{"formula": "amorphous Ga-Zn-O with Ga:Zn = 1:2", "case": "O atom (bonded to 1 Ga and 2 Zn at 1.80 to 1.95 Å), defect-free, quenched sample 6", "xc": "r²SCAN with semicore states", "remark": "such values missed their lab check; a learned potential made the glass", "quadrupole coupling C_Q of ¹⁷O [MHz]": 4.07}
{"formula": "amorphous In-Ga-Zn-O (In:Ga:Zn = 3:2:1)", "case": "O atom (bonded to 2 In and 1 Ga; 3.57 Å from the defect) at an O vacancy holding one H (charge -1; as H on metal; the missing O was bonded to 2 In, 1 Ga and 1 Zn; nearest metals Ga at 1.6 Å, In at 2.1 Å, In at 2.2 Å, Zn at 2.9 Å and Zn at 3.0 Å)", "xc": "HSE06 on r²SCAN geometries", "remark": "such values missed their lab check; a learned potential made the glass; it may ionize in a larger cell; metals trap two of the electrons, and in HSE06 such forms are almost never as stable as charge +1", "quadrupole coupling C_Q of ¹⁷O [MHz]": 5.81}
{"formula": "amorphous In-Zn-O with In:Zn = 1:1", "case": "O atom (bonded to 4 In; 3.73 Å from the defect) at interstitial H (charge -1; as a hydroxyl; nearest metals Zn at 2.6 Å, Zn at 2.6 Å, In at 2.7 Å, In at 2.7 Å and Zn at 3.0 Å)", "xc": "LAK on r²SCAN geometries", "remark": "such values missed their lab check; a learned potential made the glass; it may ionize in a larger cell; metals trap two of the electrons, and in HSE06 such forms are almost never as stable as charge +1; includes a lasting rearrangement of the glass", "quadrupole coupling C_Q of ¹⁷O [MHz]": 0.98}
{"formula": "amorphous In-Ga oxide (In:Ga = 1:5)", "case": "O atom (bonded to 1 In and 2 Ga; 3.74 Å from the defect) at interstitial H (charge -1; as a hydroxyl; nearest metals Ga at 2.4 Å, Ga at 2.7 Å, In at 2.7 Å, Ga at 2.8 Å and In at 3.2 Å)", "xc": "LAK on r²SCAN geometries", "remark": "such values missed their lab check; a learned potential made the glass; it may ionize in a larger cell; metals trap two of the electrons, and in HSE06 such forms are almost never as stable as charge +1", "quadrupole coupling C_Q of ¹⁷O [MHz]": 5.51}
{"formula": "amorphous Ga-Zn oxide (Ga:Zn = 1:1)", "case": "O atom (bonded to 2 Ga and 2 Zn; 2.57 Å from the defect) at an O vacancy with one H 2.5 Å away (charge -1; as H on metal; the missing O was bonded to 1 Ga and 2 Zn; the metals nearest to the vacant site are Ga at 1.6 Å, Zn at 1.7 Å, Zn at 2.2 Å, Ga at 2.9 Å and Ga at 3.3 Å)", "xc": "LAK on r²SCAN geometries", "remark": "such values missed their lab check; a learned potential made the glass; metals trap two of the electrons", "quadrupole coupling C_Q of ¹⁷O [MHz]": 1.90}
{"formula": "amorphous Ga-Zn-O with Ga:Zn = 1:5", "case": "O atom (bonded to 4 Zn; 2.89 Å from the defect) at an O vacancy (charge 0; the missing O was bonded to 1 Ga and 2 Zn; nearest metals Ga at 1.5 Å, Zn at 1.5 Å, Zn at 1.8 Å, Ga at 3.1 Å and Zn at 3.2 Å)", "xc": "r²SCAN", "remark": "such values missed their lab check; a learned potential made the glass", "quadrupole coupling C_Q of ¹⁷O [MHz]": 3.25, "field-gradient asymmetry η": 0.27}
{"formula": "amorphous In-Ga-Zn-O (In:Ga:Zn = 1:1:2)", "case": "O atom (bonded to 1 In, 1 Ga and 2 Zn; to 1 Ga and 2 Zn without the defect; 3.62 Å from the defect) at interstitial H (charge -1; as a hydroxyl; nearest metals Zn at 2.5 Å, Zn at 2.6 Å, Ga at 2.7 Å, In at 2.9 Å and Zn at 3.0 Å)", "xc": "HSE06 on r²SCAN geometries", "remark": "such values missed their lab check; a learned potential made the glass; metals trap two of the electrons, and in HSE06 such forms are almost never as stable as charge +1; includes a lasting rearrangement of the glass", "quadrupole coupling C_Q of ¹⁷O [MHz]": -2.37}
{"formula": "amorphous In-Zn-O with In:Zn = 2:1", "case": "O atom (bonded to 1 In and 2 Zn; to 3 In and 1 Zn without the defect; 3.70 Å from the defect) at an O vacancy (charge +2; the missing O was bonded to 1 In and 3 Zn; nearest metals Zn at 1.9 Å, Zn at 2.3 Å, Zn at 2.4 Å, In at 2.5 Å and In at 3.3 Å)", "xc": "HSE06 on r²SCAN geometries", "remark": "such values missed their lab check; a learned potential made the glass", "quadrupole coupling C_Q of ¹⁷O [MHz]": 4.97}
{"formula": "amorphous In-Ga-Zn-O (In:Ga:Zn = 2:1:3)", "case": "O atom (neighbours Zn at 2.00 Å (which has 4 O), In at 2.07 Å (4 O), Zn at 2.13 Å (4 O), In at 2.20 Å (4 O); 3.01 Å from the defect) at an O vacancy holding two H (charge 0; as two H on metals; the missing O was bonded to 4 In; nearest metals In at 2.2 Å, In at 2.3 Å, In at 2.4 Å, In at 2.8 Å and Zn at 3.0 Å)", "xc": "HSE06 on r²SCAN geometries", "remark": "such values missed their lab check; a learned potential made the glass", "quadrupole coupling C_Q of ¹⁷O [MHz]": -3.59, "field-gradient asymmetry η": 0.40}
{"formula": "amorphous In-Ga-Zn-O (In:Ga:Zn = 2:3:1)", "case": "O atom (bonded to 1 In, 2 Ga and 1 Zn; 3.36 Å from the defect) at an O vacancy holding one H (charge -1; as H on metal; the missing O was bonded to 1 In, 1 Ga and 1 Zn; nearest metals In at 1.8 Å, Zn at 2.1 Å, Ga at 2.3 Å, In at 3.2 Å and In at 3.3 Å)", "xc": "r²SCAN", "remark": "such values missed their lab check; a learned potential made the glass; it may ionize in a larger cell; metals trap two of the electrons, and in HSE06 such forms are almost never as stable as charge +1; includes a lasting rearrangement of the glass; the sign means little, as η is near 1", "quadrupole coupling C_Q of ¹⁷O [MHz]": 2.97, "field-gradient asymmetry η": 0.98}
{"formula": "amorphous Ga-Zn-O with Ga:Zn = 5:1", "case": "O atom (bonded to 1 Ga and 3 Zn; 3.08 Å from the defect) at interstitial H (charge -1; as a hydroxyl; nearest metals Ga at 2.5 Å, Ga at 2.5 Å, Ga at 2.5 Å, Zn at 2.6 Å and Ga at 3.2 Å)", "xc": "HSE06 on r²SCAN geometries", "remark": "such values missed their lab check; a learned potential made the glass; metals trap two of the electrons", "quadrupole coupling C_Q of ¹⁷O [MHz]": -2.49}
{"formula": "amorphous Ga-Zn-O with Ga:Zn = 2:1", "case": "O atom (bonded to 3 Ga; 2.77 Å from the defect) at an O vacancy holding one H (charge -1; as H on metal; the missing O was bonded to 3 Ga; nearest metals Ga at 1.5 Å, Ga at 1.7 Å, Ga at 2.1 Å, Zn at 3.6 Å and Ga at 3.6 Å)", "xc": "r²SCAN", "remark": "such values missed their lab check; a learned potential made the glass; metals trap two of the electrons", "quadrupole coupling C_Q of ¹⁷O [MHz]": 6.86, "field-gradient asymmetry η": 0.04}
{"formula": "amorphous In-Ga-O with In:Ga = 1:2", "case": "O atom (bonded to 2 In and 2 Ga; 3.28 Å from the defect) at interstitial H (charge +1; as a hydroxyl; nearest metals Ga at 2.5 Å, In at 2.6 Å, Ga at 2.7 Å, Ga at 2.8 Å and In at 3.2 Å)", "xc": "HSE06 on r²SCAN geometries", "remark": "such values missed their lab check; a learned potential made the glass", "quadrupole coupling C_Q of ¹⁷O [MHz]": 3.26}
{"formula": "Ga2O3 with an amorphous structure", "case": "O atom (bonded to 3 Ga at 1.83 to 1.90 Å), defect-free, quenched sample 7", "xc": "r²SCAN with semicore states", "remark": "such values missed their lab check; a learned potential made the glass", "quadrupole coupling C_Q of ¹⁷O [MHz]": 4.40}
{"formula": "amorphous In-Zn-O with In:Zn = 1:2", "case": "O atom (neighbours Zn at 1.96 Å (which has 4 O), Zn at 1.99 Å (4 O), Zn at 1.99 Å (5 O), In at 2.19 Å (4 O); 2.51 Å from the defect) at an O vacancy with one H 2.9 Å away (charge -1; as H on metal; the missing O was bonded to 1 In and 3 Zn; the metals nearest to the vacant site are Zn at 1.5 Å, Zn at 1.6 Å, Zn at 1.9 Å, In at 2.7 Å and In at 2.9 Å)", "xc": "r²SCAN", "remark": "such values missed their lab check; a learned potential made the glass; metals trap two of the electrons, and in HSE06 such forms are almost never as stable as charge +1", "quadrupole coupling C_Q of ¹⁷O [MHz]": -2.49, "field-gradient asymmetry η": 0.53}
{"formula": "amorphous In-Ga oxide (In:Ga = 1:1)", "case": "O atom (neighbours Ga at 1.88 Å (which has 4 O), In at 2.08 Å (4 O), In at 2.13 Å (4 O); 2.35 Å from the defect) at an O vacancy (charge 0; the missing O was bonded to 3 In and 1 Ga; nearest metals In at 1.6 Å, In at 2.0 Å, Ga at 2.4 Å, In at 2.4 Å and In at 3.7 Å)", "xc": "HSE06 on r²SCAN geometries", "remark": "such values missed their lab check; a learned potential made the glass", "quadrupole coupling C_Q of ¹⁷O [MHz]": 6.10, "field-gradient asymmetry η": 0.21}
{"formula": "amorphous In-Ga-O with In:Ga = 2:1", "case": "O atom (bonded to 2 In and 2 Ga at 1.85 to 2.64 Å), defect-free, quenched sample 7", "xc": "r²SCAN with semicore states", "remark": "such values missed their lab check; a learned potential made the glass", "quadrupole coupling C_Q of ¹⁷O [MHz]": 3.59}
{"formula": "InGaZnO4 with an amorphous structure", "case": "O atom (bonded to 2 Ga and 1 Zn; 3.03 Å from the defect) at an O vacancy with one H 2.2 Å away (charge -1; as H on metal; the missing O was bonded to 1 In, 1 Ga and 1 Zn; the metals nearest to the vacant site are In at 1.6 Å, Ga at 1.7 Å, Zn at 2.5 Å, Zn at 2.7 Å and Ga at 3.7 Å)", "xc": "HSE06 on r²SCAN geometries", "remark": "such values missed their lab check; a learned potential made the glass; metals trap two of the electrons, and in HSE06 such forms are almost never as stable as charge +1", "quadrupole coupling C_Q of ¹⁷O [MHz]": 4.91}
{"formula": "amorphous In-Ga-Zn oxide (In:Ga:Zn = 1:4:1)", "case": "O atom (bonded to 3 Ga; 3.06 Å from the defect) at an O vacancy (charge 0; the missing O was bonded to 3 In and 1 Ga; nearest metals Ga at 1.6 Å, In at 1.8 Å, In at 2.6 Å, In at 2.7 Å and Ga at 3.2 Å)", "xc": "r²SCAN", "remark": "such values missed their lab check; a learned potential made the glass", "quadrupole coupling C_Q of ¹⁷O [MHz]": 4.91, "field-gradient asymmetry η": 0.60}
{"formula": "In2O3 with an amorphous structure", "case": "O atom (bonded to 4 In; 3.48 Å from the defect) (the higher in coupling of 2 such) at an O vacancy (charge +2; the missing O was bonded to 3 In; nearest metals In at 2.2 Å, In at 2.3 Å, In at 2.4 Å, In at 3.1 Å and In at 3.2 Å)", "xc": "r²SCAN", "remark": "such values missed their lab check; a learned potential made the glass; the sign means little, as η is near 1", "quadrupole coupling C_Q of ¹⁷O [MHz]": 2.44, "field-gradient asymmetry η": 0.91}
{"formula": "amorphous In-Ga-Zn-O (In:Ga:Zn = 5:1:6)", "case": "O atom (bonded to 1 In and 3 Zn; 2.90 Å from the defect) at an O vacancy with one H 2.7 Å away (charge -1; as H on metal; the missing O was bonded to 1 In and 3 Zn; the metals nearest to the vacant site are Zn at 1.6 Å, Zn at 1.8 Å, In at 2.0 Å, Zn at 2.2 Å and Zn at 3.1 Å)", "xc": "HSE06 on r²SCAN geometries", "remark": "such values missed their lab check; a learned potential made the glass; it may ionize in a larger cell; metals trap two of the electrons, and in HSE06 such forms are almost never as stable as charge +1", "quadrupole coupling C_Q of ¹⁷O [MHz]": -2.90}
{"formula": "amorphous In-Ga-Zn-O (In:Ga:Zn = 3:1:1)", "case": "O atom (bonded to 3 In and 1 Zn; 2.63 Å from the defect) at an O vacancy holding two H (charge 0; as two H on metals; the missing O was bonded to 3 In and 1 Zn; nearest metals In at 2.1 Å, In at 2.1 Å, Zn at 2.3 Å, In at 2.5 Å and Zn at 2.9 Å)", "xc": "r²SCAN", "remark": "such values missed their lab check; a learned potential made the glass", "quadrupole coupling C_Q of ¹⁷O [MHz]": 1.31, "field-gradient asymmetry η": 0.80}
{"formula": "amorphous In-Ga-Zn-O (In:Ga:Zn = 1:1:4)", "case": "O atom (bonded to 2 In and 2 Zn; 2.77 Å from the defect) at an O vacancy holding two H (charge 0; as two H on metals; the missing O was bonded to 2 In and 2 Zn; nearest metals In at 2.0 Å, Zn at 2.1 Å, Zn at 2.2 Å, In at 2.9 Å and Ga at 3.1 Å)", "xc": "r²SCAN", "remark": "such values missed their lab check; a learned potential made the glass", "quadrupole coupling C_Q of ¹⁷O [MHz]": 2.74, "field-gradient asymmetry η": 0.36}
{"formula": "amorphous In-Ga-Zn-O (In:Ga:Zn = 1:2:1)", "case": "O atom (bonded to 1 In, 1 Ga and 1 Zn at 1.84 to 2.15 Å), defect-free, quenched sample 6", "xc": "r²SCAN with semicore states", "remark": "such values missed their lab check; a learned potential made the glass", "quadrupole coupling C_Q of ¹⁷O [MHz]": 4.71}